First-principles data

(Al,Sc):Hf0.5Zr0.5O2, tetragonal P42/nmc, 6.25% Al plus 6.25% Sc cation-site substitution with compensating vacancies on 3.12% of O sites (zero stress, one Hf14Zr14Al2Sc2O62 special quasirandom structure (SQS)) was studied in r2SCAN+rVV10 (remark: the tetragonal cell is distorted, and is tetragonal only on average), where its effective coordination number of scandium equals 6.0, its mean bond length of scandium atoms equals 2.148 Å, its effective coordination number of oxygen equals 3.2 and its mean bond length of oxygen atoms equals 2.109 Å.
The reaction BCl* → B* + Cl* (decomposition of an adsorbed fragment; the group's Cl moves to a surface Ge atom that is three or more bonds from its site) bridging neighbouring atoms of two dimers in one row (Ge and Ge) on otherwise bare Si(001)-2×1 with a single-atomic-layer Ge termination (in-plane supercell area 2.36 nm²) was studied in rev-vdW-DF2//r2SCAN+rVV10 (remark: r2SCAN+rVV10 missed its lab check on barriers; the surface rearranged as it relaxed), where its activation energy Ea equals 1.12 eV and its reverse barrier equals 0.23 eV.
A Nb atom (bonded to 5 F, and to O of the surface) of intact adsorbed NbF5 on α-cristobalite SiO2(101) surface with 4.9 single silanol groups per nm² (θ = 0.61 nm⁻²) was studied in HSE06 ΔSCF on r2SCAN+rVV10 geometries (remark: its lab check passed, but had no case like this; its calibration, in a metal, may not carry over; less sure, as electrons probably drifted into a level that the hole pulls down; less sure for a transition metal in a compound), where its niobium 3d5/2 ionisation energy referred to the adsorbate-free surface's vacuum level after calibration against a single measured line equals 216.15 eV.
CH3CHC(O)CCHCHC_ads on iridium (111) was studied in RPBE//rev-vdW-DF2 (remark: the same calculation in rev-vdW-DF2 missed its lab check), where its formation energy relative to CH4(g), H2O(g) and H2(g) equals 9.48 eV.
ZnCl2_ads on rhodium (111) was studied in detailed balance with unit sticking on RPBE//rev-vdW-DF2 (remark: the same calculation in rev-vdW-DF2 missed its lab check on binding energies; some starts fell apart, so it may be short-lived), where its desorption rate constant at 200 °C, log10(k/s⁻¹) equals 8.4, its desorption rate constant at 300 °C, log10(k/s⁻¹) equals 9.6 and its desorption rate constant at 400 °C, log10(k/s⁻¹) equals 10.4.
A N–N defect pair (NO–NO) in alpha-Al2O3 (space group R-3c, #167) (charge 0, atom: N with 1 N at 1.72 Å and 4 Al at 1.89 to 2.18 Å, part of the defect) was studied in r2SCAN meta-GGA, where its ground-state Bader charge of N equals -1.62 e.
Within PBE0-D3(BJ)/SMD//B3LYP-D4, the aqueous cleavage of the Si-O bond of Si(C3H7)(OH)2-OSiH3 (a cluster model of a low-k film or a silane's monolayer) by HF2⁻ (3 extra explicit H2O, [etchant] = 1 M, associative pathway) (remark: this method missed its lab check; a lower path may exist) is found to have a largest free energy barrier at 25 °C measured from the reactants or any preceding minimum of 67.8 kJ/mol and a log10 of the Eyring rate constant per bond (s⁻¹) at 25 °C and 1 M etchant of 0.9.
the appearance of H⁺ from gaseous IrH2F under electron impact (co-products: IrHF + 2 e⁻) was studied in CCSD(T)//ωB97X-D3(BJ) (remark: not checked against measurements; a ground state's spin is unsure), where its thermochemical reaction threshold ΔE(0 K) equals 16.80 eV.
Within ωB97X-D3(BJ), gaseous PbOF2 (name: difluorooxolead) is found to have a harmonic vibrational wavenumber (mode 1 of 6, in increasing order) of 83 1/cm, a harmonic vibrational wavenumber (mode 2 of 6, in increasing order) of 135 1/cm, a harmonic vibrational wavenumber (mode 3 of 6, in increasing order) of 176 1/cm, a harmonic vibrational wavenumber (mode 4 of 6, in increasing order) of 567 1/cm, a harmonic vibrational wavenumber (mode 5 of 6, in increasing order) of 596 1/cm and a harmonic vibrational wavenumber (mode 6 of 6, in increasing order) of 724 1/cm.
Within r2SCAN molecular dynamics, one impact of a neutral 15 eV Ar atom on uncovered Ru(0001) substrate (normal impact on a slab at 0 K, aimed 0.1 Å away from the topmost Ru, with a top Ru atom 0.10 Å off the incident axis and another Ru, 2.0 Å deep, 1.48 Å off it, signed depth from the topmost host atom, negative outward) (remark: one trajectory, not a mean) is found to have an E_kin of the slab at 68.9 fs of 4.91 eV, an E_kin of the slab at 82.5 fs of 4.52 eV and an E_kin of the slab at 125.5 fs of 3.37 eV.
The removal of one surface atom as SiF4(g) on rearranged, initially bare β-Si3N4(0001) with 5.3 N/nm² each replaced by 3 F (1.50 nm² slab cell) was studied in rev-vdW-DF2//r2SCAN+rVV10 (remark: not checked against measurements; a rebuilt layer, which a real surface needn't reach; an upper bound), where its energy of removal at the most favourable site found, using surface ligands where any are needed equals 1.43 eV.
Within r2SCAN+rVV10, a bilayer of WSSe (Se-W-S from the bottom) on MoSSe (Se-Mo-S from the bottom) in AbA BaB stacking (stacking order: bottom → top, anions: uppercase, in-plane lattices: strained to match) (remark: not checked against measurements) is found to have a vacuum-aligned VBM at Γ (upper-side vacuum) of -5.918 eV, a layer-resolved VBM weight (layer 1, numbered bottom to top) of 14 %, a layer-resolved VBM weight (layer 2, numbered bottom to top) of 86 %, a K-point conduction-band minimum (CBM) measured from the upper-surface vacuum level of -5.181 eV, a CBM weight on layer 1 from the bottom of 100 % and a CBM weight on layer 2 from the bottom of 0.00 %.
Within optB88-vdW//r2SCAN+rVV10, pyridine adsorbed on bare (111) face of copper (in-plane cell area 0.88 nm²) (remark: not checked against measurements) is found to have a molecular E_ads, negative for exothermic adsorption of -0.84 eV.
an O vacancy with added H and F near the interface of amorphous Al2O3 on amorphous InGaZnO4 (distance from interface 2 into the amorphous InGaZnO4: 0.7 Å) was studied in HISS (remark: one site in one model; one charge is only metastable; an unsure charge correction; the same calculation in HSE06 missed its lab check), where its E(+2/+1) − EV, with EV of amorphous InGaZnO4 equals 6.56 eV.
Mo(CO)6 adsorbed on a full inhibitor layer of ethanethiol (bound by EtSH → C2H5S* + ½ H2; 6.1 per nm²) on bare W(110) (1.48 nm² cell, gas at 10 Pa) was studied in transition-state theory on optB88-vdW//r2SCAN+rVV10 (remark: not checked against measurements; with estimated vibrations), where its log10 of the equilibrium site occupancy (fraction of sites) by the intact molecule at 250 °C, neglecting reactions equals -9.1.
Within a collision-limit estimate on CCSD(T)//PBE0-D3(BJ), the gas-phase reaction Ga(OEt)3 → Ga(OEt)2 + OEt (remark: not checked against measurements) is found to have a maximum possible log10 k∞ at 200 °C, k∞ in s⁻¹ of -21.7, a maximum possible log10 k∞ at 300 °C, k∞ in s⁻¹ of -14.3 and a maximum possible log10 k∞ at 400 °C, k∞ in s⁻¹ of -9.1.
Within LAK on r2SCAN geometries, an O atom (bonded to 2 Ga and 1 Zn at 1.89 to 2.02 Å) in amorphous InGaZnO4 (cooled at 270 K/ps) (defect-free, quenched sample 8) (remark: such values missed their lab check; a learned potential made the glass) is found to have a ¹⁷O QCC (C_Q) of 4.50 MHz.
Within r2SCAN-D4//ωB97X-D3(BJ), the homogeneous gas reaction NbF5 + SiCl2 → Nb(SiCl2F)F4 (bond insertion) (remark: the same calculation in ωB97M-V missed its lab check on transition metals' reaction enthalpies) is found to have a reaction enthalpy ΔHr (298 K) of -124.4 kJ/mol.
Within PW6B95-D3(BJ)//ωB97X-D3(BJ), an intermediate of the gas-phase ligand exchange ScBr3 + Al(CH3)3 → Sc(CH3)Br2 + Al(CH3)2Br (singlet, with both the old and the new bonds) (remark: not checked against measurements) is found to have a 298 K enthalpy referenced to the isolated reactants of -141.9 kJ/mol.
charge-compensated Ta-doped monoclinic ZrO2 (P21/c) with Ta on 12.5% of the metal sites and metal vacancies on 3.12% of the metal sites (zero stress, one Zr27Ta4O64 special quasirandom structure (SQS)) was studied in HSE06 hybrid DFT (remark: not checked against measurements), where its shortest lattice parameter of the pseudocubic cell equals 5.132 Å, its median of the three pseudocubic lattice parameters equals 5.183 Å and its largest pseudocubic lattice parameter equals 5.300 Å.
a shorted capacitor of tetragonal (P4mm) KNbO3 (001) between RuO2-ended SrRuO3(001) electrodes (17 cation planes thick, ending in KO, cubic perovskite SrRuO3 strained to fit the film, abrupt single-domain model, planes counted from the interface that the polarization points away from) was studied in r2SCAN+rVV10 (remark: not checked against measurements), where its out-of-plane component of the cation–anion relative polar displacement for cation layer 7 equals 0.06 Å, its out-of-plane component of the cation–anion relative polar displacement for cation layer 8 equals 0.11 Å, its out-of-plane component of the cation–anion relative polar displacement for cation layer 9 equals 0.06 Å, its out-of-plane component of the cation–anion relative polar displacement for cation layer 10 equals 0.11 Å, its out-of-plane component of the cation–anion relative polar displacement for cation layer 11 equals 0.06 Å and its out-of-plane component of the cation–anion relative polar displacement for cation layer 12 equals 0.11 Å.
N at a vacancy trap site in Fe (space group Im-3m, #229) (ferromagnetic phase) was studied in PBEsol on rescaled RPBE geometries (remark: not checked against measurements), where its log₁₀ cv for 50% N trapping at 100 °C (cv in vacancies per host atom) equals -16.4, its log₁₀ cv for 50% N trapping at 400 °C (cv in vacancies per host atom) equals -9.2 and its log₁₀ cv for 50% N trapping at 800 °C (cv in vacancies per host atom) equals -5.8.
Within ωB97X-D3(BJ), gaseous PtOBr2 (name: dibromooxoplatinum) (remark: a ground state's spin is unsure) is found to have a r(Pt-O) of 1.719 Å, a Pt–Br distance (center to ligand) of 2.358 Å, an angle between two Pt–Br bonds of 146 deg and a Br–Pt–O valence angle of 107 deg.
Within GGA-PBEsol, the band of the Si-C stretch of CH3 bonded to Si (mixed with the rock of CH3 bonded to Si; 2 modes per cell) at the reacting site after the step O-H* + SiMe2(NMe2)2 → O-SiMe2(NMe2)* + HNMe2 on hydroxylated (-111)-oriented monoclinic HfO2 surface with 2.3 × 10¹⁴ terminal and 2.3 × 10¹⁴ bridging OH per cm² (1.3 nm² per periodic cell) (remark: not checked against measurements; the product may have lower forms) is found to have an IR band intensity per simulation cell (electric field along the surface normal) of 5.8 km/mol.